First-principles data

r²SCAN+rVV10 gives m-phase HfO2 (P21/c) with a silicon content of 6.25% of all cations (+1% biaxial strain relative to the polar phase's (001) plane, lowest-energy orientation for this phase, one Hf30Si2O64 SQS cell) (remark: not checked against measurements; the polar phase is strongly distorted) an energy relative to the polar orthorhombic Pca2_1 film of -44.0 meV per formula unit.
GGA-PBEsol predicts that m-phase ZrO2 (P21/c) with a titanium content of 6.25% of all cations (+2% biaxial strain relative to the polar phase's (001) plane, lowest-energy orientation for this phase, one Zr30Ti2O64 SQS cell) (remark: not checked against measurements) has an energy relative to the polar orthorhombic Pca2_1 film of -80.7 meV per formula unit.
r²SCAN+rVV10 gives t-ZrO2:Al (P42/nmc) with 6.25% Al on the cation sublattice and 1.56% charge-compensating V_O on the O sublattice (+1% biaxial strain relative to the polar phase's (001) plane, lowest-energy orientation for this phase, one Zr30Al2O63 SQS cell) (remark: this method missed its lab check; the tetragonal cell is distorted, and is tetragonal only on average) an energy relative to the polar orthorhombic Pca2_1 film of -0.7 meV per formula unit.
r²SCAN+rVV10 predicts that O-deficient orthorhombic Pca2_1 HfO2 with uncompensated vacancies on 1.56% of the O sites (lattice-matched to the (111) plane of the polar phase at 0% biaxial strain, in its own lowest-energy orientation, Hf32O63 supercell) (remark: not checked against measurements) has an energy relative to the polar orthorhombic Pca2_1 film of 0.0 meV per formula unit.
r²SCAN gives polar orthorhombic (Pca21) ZrO2 with Si on 6.25% of the cation sites (-2% biaxial strain relative to the polar phase's (111) plane, lowest-energy orientation for this phase, one Zr30Si2O64 SQS cell) (remark: not checked against measurements; the polar phase is strongly distorted; the best-oriented polar phase is strongly distorted) an energy relative to the polar orthorhombic Pca2_1 film of 0.0 meV per formula unit.
r²SCAN gives the antipolar Pbca phase of HfO2 (film constrained in plane to the (011) net of the polar phase, biaxially strained by +2%, in its own energetically favored orientation) (remark: not checked against measurements) an energy relative to the polar orthorhombic Pca2_1 film of -0.4 meV per formula unit.
LDA predicts that monoclinic (P21/c) ZrO2 with Sr on 3.12% of the cation sites and compensating vacancies on 1.56% of the O sites (clamped to the polar phase's (001) plane at 0% biaxial strain, in its own lowest orientation, one quasi-random Zr31SrO63 cell) (remark: not checked against measurements) has an energy relative to the polar orthorhombic Pca2_1 film of -22.4 meV per formula unit.
r²SCAN predicts that antipolar orthorhombic (Pbca) Hf0.5Zr0.5O2 with Gd on 6.25% of the cation sites and compensating vacancies on 1.56% of the O sites (clamped to the polar phase's (001) plane at 0% biaxial strain, in its own lowest orientation, one quasi-random Hf15Zr15Gd2O63 cell) (remark: not checked against measurements) has an energy relative to the polar orthorhombic Pca2_1 film of -6.9 meV per formula unit.
r²SCAN predicts that m-phase HfO2 (P21/c) with a cerium content of 6.25% of all cations (-2% biaxial strain relative to the polar phase's (111) plane, lowest-energy orientation for this phase, one Hf30Ce2O64 SQS cell) (remark: not checked against measurements; the monoclinic phase is strongly distorted) has an energy relative to the polar orthorhombic Pca2_1 film of -1.2 meV per formula unit.
LDA predicts that tetragonal (P42/nmc) HfO2 with Mg on 3.12% of the cation sites and compensating vacancies on 1.56% of the O sites (clamped to the polar phase's (001) plane at -1% biaxial strain, in its own lowest orientation, one quasi-random Hf31MgO63 cell) (remark: the same calculation in r2SCAN+rVV10 missed its lab check; the tetragonal cell is distorted, and is tetragonal only on average) has an energy relative to the polar orthorhombic Pca2_1 film of 46.4 meV per formula unit.
HSE06 on r²SCAN+rVV10 geometries gives polar orthorhombic (Pca21) ZrO2 with Ge on 6.25% of the cation sites (clamped to the polar phase's (111) plane at -1% biaxial strain, in its own lowest orientation, one quasi-random Zr30Ge2O64 cell) (remark: not checked against measurements) an energy relative to the polar orthorhombic Pca2_1 film of -0.1 meV per formula unit.
r²SCAN+rVV10 gives Ba-substituted polar orthorhombic HfO2 with Ba on 3.12% of cation sites and 1.56% of the O sites vacant to compensate it (+3% biaxial strain relative to the polar phase's (001) plane, lowest-energy orientation for this phase, one Hf31BaO63 SQS cell) (remark: not checked against measurements) an energy relative to the polar orthorhombic Pca2_1 film of -28.7 meV per formula unit.
r²SCAN gives m-phase Hf0.5Zr0.5O2 (P21/c) with a titanium content of 6.25% of all cations (-1% biaxial strain relative to the polar phase's (001) plane, lowest-energy orientation for this phase, one Hf15Zr15Ti2O64 SQS cell) (remark: not checked against measurements) an energy relative to the polar orthorhombic Pca2_1 film of -49.5 meV per formula unit.
HSE06 on r²SCAN+rVV10 geometries predicts that antipolar orthorhombic (Pbca) Hf0.5Zr0.5O2 with La on 6.25% of the cation sites and compensating vacancies on 1.56% of the O sites (clamped to the polar phase's (001) plane at -3% biaxial strain, in its own lowest orientation, one quasi-random Hf15Zr15La2O63 cell) (remark: not checked against measurements) has an energy relative to the polar orthorhombic Pca2_1 film of -73.5 meV per formula unit.
GGA-PBEsol gives monoclinic (P21/c) HfO2 with uncompensated vacancies on 3.12% of the O sites (clamped to the polar phase's (001) plane at 0% biaxial strain, in its own lowest orientation, Hf32O62 cell) (remark: not checked against measurements) an energy relative to the polar orthorhombic Pca2_1 film of -45.7 meV per formula unit.
HSE06 on r²SCAN+rVV10 geometries gives the antipolar Pbca phase of ZrO2 (film constrained in plane to the (111) net of the polar phase, biaxially strained by +1%, in its own energetically favored orientation) (remark: not checked against measurements) an energy relative to the polar orthorhombic Pca2_1 film of -1.0 meV per formula unit.
r²SCAN predicts that gallium-doped Hf0.5Zr0.5O2, monoclinic P21/c polymorph, 6.25% cation-site substitution, 1.56% of O sites vacant as compensation (-3% biaxial strain relative to the polar phase's (001) plane, lowest-energy orientation for this phase, one Hf15Zr15Ga2O63 SQS cell) (remark: not checked against measurements) has an energy relative to the polar orthorhombic Pca2_1 film of -46.2 meV per formula unit.
r²SCAN+rVV10 predicts that Y-substituted polar orthorhombic ZrO2 with Y on 6.25% of cation sites and 1.56% of the O sites vacant to compensate it (+3% biaxial strain relative to the polar phase's (001) plane, lowest-energy orientation for this phase, one Zr30Y2O63 SQS cell) (remark: not checked against measurements) has an energy relative to the polar orthorhombic Pca2_1 film of -23.7 meV per formula unit.
r²SCAN gives Mg-substituted polar orthorhombic ZrO2 with Mg on 3.12% of cation sites and 1.56% of the O sites vacant to compensate it (+3% biaxial strain relative to the polar phase's (111) plane, lowest-energy orientation for this phase, one Zr31MgO63 SQS cell) (remark: not checked against measurements; the polar phase is strongly distorted; the best-oriented polar phase is strongly distorted) an energy relative to the polar orthorhombic Pca2_1 film of 0.0 meV per formula unit.
HSE06 on r²SCAN+rVV10 geometries gives tetragonal (P42/nmc) Hf0.5Zr0.5O2 with Mg on 3.12% of the cation sites and compensating vacancies on 1.56% of the O sites (clamped to the polar phase's (001) plane at -2% biaxial strain, in its own lowest orientation, one quasi-random Zr16Hf15MgO63 cell) (remark: the same calculation in r2SCAN+rVV10 missed its lab check) an energy relative to the polar orthorhombic Pca2_1 film of 27.8 meV per formula unit.
HSE06 on r²SCAN+rVV10 geometries predicts that t-Hf0.5Zr0.5O2:Y (P42/nmc) with 6.25% Y on the cation sublattice and 1.56% charge-compensating V_O on the O sublattice (-2% biaxial strain relative to the polar phase's (001) plane, lowest-energy orientation for this phase, one Hf15Zr15Y2O63 SQS cell) (remark: the same calculation in r2SCAN+rVV10 missed its lab check) has an energy relative to the polar orthorhombic Pca2_1 film of 11.0 meV per formula unit.
r²SCAN+rVV10 gives m-phase Hf0.5Zr0.5O2 (P21/c) with a silicon content of 6.25% of all cations (-2% biaxial strain relative to the polar phase's (001) plane, lowest-energy orientation for this phase, one Hf15Zr15Si2O64 SQS cell) (remark: not checked against measurements; the monoclinic phase is strongly distorted) an energy relative to the polar orthorhombic Pca2_1 film of -35.1 meV per formula unit.
LDA gives Sc-substituted polar orthorhombic Hf0.5Zr0.5O2 with Sc on 6.25% of cation sites and 1.56% of the O sites vacant to compensate it (+2% biaxial strain relative to the polar phase's (001) plane, lowest-energy orientation for this phase, one Hf15Zr15Sc2O63 SQS cell) (remark: not checked against measurements) an energy relative to the polar orthorhombic Pca2_1 film of -13.1 meV per formula unit.
LDA gives Ca-substituted polar orthorhombic HfO2 with Ca on 3.12% of cation sites and 1.56% of the O sites vacant to compensate it (0% biaxial strain relative to the polar phase's (111) plane, lowest-energy orientation for this phase, one Hf31CaO63 SQS cell) (remark: not checked against measurements) an energy relative to the polar orthorhombic Pca2_1 film of 0.0 meV per formula unit.
r²SCAN gives polar orthorhombic (Pca21) HfO2 with Sr on 3.12% of the cation sites and compensating vacancies on 1.56% of the O sites (clamped to the polar phase's (001) plane at -3% biaxial strain, in its own lowest orientation, one quasi-random Hf31SrO63 cell) (remark: not checked against measurements) an energy relative to the polar orthorhombic Pca2_1 film of -61.3 meV per formula unit.
GGA-PBEsol predicts that m-phase Hf0.5Zr0.5O2 (P21/c) with a cerium content of 6.25% of all cations (-1% biaxial strain relative to the polar phase's (111) plane, lowest-energy orientation for this phase, one Hf15Zr15Ce2O64 SQS cell) (remark: not checked against measurements; the monoclinic phase is strongly distorted) has an energy relative to the polar orthorhombic Pca2_1 film of 23.1 meV per formula unit.
r²SCAN+rVV10 predicts that Ge-doped antipolar orthorhombic Pbca Hf0.5Zr0.5O2 with 6.25% of the cation sites occupied by Ge (-1% biaxial strain relative to the polar phase's (001) plane, lowest-energy orientation for this phase, one Hf15Zr15Ge2O64 SQS cell) (remark: not checked against measurements) has an energy relative to the polar orthorhombic Pca2_1 film of 1.3 meV per formula unit.
GGA-PBEsol gives scandium-doped ZrO2, monoclinic P21/c polymorph, 6.25% cation-site substitution, 1.56% of O sites vacant as compensation (-3% biaxial strain relative to the polar phase's (001) plane, lowest-energy orientation for this phase, one Zr30Sc2O63 SQS cell) (remark: not checked against measurements) an energy relative to the polar orthorhombic Pca2_1 film of -38.5 meV per formula unit.
r²SCAN+rVV10 gives aluminum-doped HfO2, monoclinic P21/c polymorph, 6.25% cation-site substitution, 1.56% of O sites vacant as compensation (-3% biaxial strain relative to the polar phase's (001) plane, lowest-energy orientation for this phase, one Hf30Al2O63 SQS cell) (remark: not checked against measurements) an energy relative to the polar orthorhombic Pca2_1 film of -37.0 meV per formula unit.
r²SCAN+rVV10 gives Ba-substituted polar orthorhombic ZrO2 with Ba on 3.12% of cation sites and 1.56% of the O sites vacant to compensate it (-1% biaxial strain relative to the polar phase's (001) plane, lowest-energy orientation for this phase, one Zr31BaO63 SQS cell) (remark: not checked against measurements) an energy relative to the polar orthorhombic Pca2_1 film of 0.0 meV per formula unit.
LDA predicts that polar orthorhombic (Pca21) ZrO2 with Y on 6.25% of the cation sites and Nb on 6.25% of the cation sites (0% biaxial strain relative to the polar phase's (001) plane, lowest-energy orientation for this phase, one Zr28Y2Nb2O64 SQS cell) (remark: not checked against measurements) has an energy relative to the polar orthorhombic Pca2_1 film of 0.0 meV per formula unit.
LDA gives Ca-substituted Pbca Hf0.5Zr0.5O2 (antipolar orthorhombic), Ca/(all cations) = 3.12%, compensating O vacancy site fraction = 1.56% (+2% biaxial strain relative to the polar phase's (111) plane, lowest-energy orientation for this phase, one Zr16Hf15CaO63 SQS cell) (remark: not checked against measurements) an energy relative to the polar orthorhombic Pca2_1 film of -3.6 meV per formula unit.